DFT results

Q: What does DFT (LDA) give for tetragonal Cu<sub>2</sub>GePAs (P4mm) (remark: doubtful: it includes the strain energy of another functional's geometry)?
A: The formation energy per atom is 0.19 eV atom⁻¹.

Task: estimate the DFT-r2SCAN result for orthorhombic Sn<sub>2</sub>Pd<sub>4</sub>Si<sub>3</sub> (Amm2) (lattice parameters set to Pd<sub>4</sub>Ge<sub>2</sub>Si<sub>3</sub> values).
Answer: density of states within about 0.2 eV of the Fermi energy 0.364 states/eV per atom

Q: What does PET-OMat-S (machine-learned potential) give for monoclinic Pd<sub>3</sub>CoGeSi<sub>3</sub> (Pm)?
A: The incompressibility is 148 GPa.

Task: estimate the DFT-PBE result for FeP (Pnma) (on the lattice of FeAs).
Answer: mean nearest-neighbor separation 2.321 Å and mean P-site bond distance (CN = 6) 2.422 Å

Task: estimate the PET-MAD-S 1.6 (machine-learned potential) result for InB3Sb4 (P-43m).
Answer: Voigt–Reuss–Hill shear modulus 44.82 GPa, VRH-averaged elastic modulus E 113.0 GPa, c<sub>11</sub> 125.3 GPa, c<sub>12</sub> 55.16 GPa, c<sub>44</sub> 52.80 GPa and polycrystalline Poisson's ratio ν (Hill average) 0.260

Task: estimate the DFT (LDA) result for rhombohedral FeV<sub>3</sub>Si<sub>4</sub> (R3) (remark: doubtful: it includes the strain energy of another functional's geometry).
Answer: formation energy per atom -0.51 eV atom⁻¹

Task: estimate the DFT-PBE result for Cu3SiTe (Pmmm).
Answer: formation energy per atom 0.30 eV atom⁻¹

Q: What does DFT-PBE give for tetragonal VHfN<sub>2</sub> (P4/mmm) (in the ferromagnetic phase) (remark: doubtful)?
A: The highest spin magnetic moment among all atomic sites is 1.026 μ_B.

Q: What does DFT-PBEsol give for orthorhombic NbZrSi<sub>2</sub> (Pmc2<sub>1</sub>)?
A: The formation energy per atom is -0.81 eV atom⁻¹.

Task: estimate the PET-OMAD-S (machine-learned potential) result for monoclinic Al<sub>2</sub>Ga<sub>2</sub>N<sub>3</sub>P (Pm).
Answer: lowest optical phonon frequency at Γ (imaginary shown as negative) 114.5 cm^-1

Q: What does DFT-PBE give for trigonal MoWS<sub>2</sub>Se<sub>2</sub> (P3m1) (remark: doubtful: it includes the strain energy of another functional's geometry)?
A: The formation energy per atom is -0.71 eV atom⁻¹.

Task: estimate the r²SCAN+D3(BJ) result for orthorhombic GeSi<sub>4</sub>C (Imm2) (remark: doubtful: it includes the strain energy of another functional's geometry).
Answer: formation energy per atom 0.24 eV atom⁻¹